β-Si3N4(0001) without adsorbates, reaction AlMe2(OiPr) → AlMe(OiPr)* + Me* (dissociative adsorption), 1.50 nm² cell
functional: r2SCAN+rVV10
d(Al-N) of the new bond, product: 1.93 Å
d(C-Si) of the new bond, product: 1.84 Å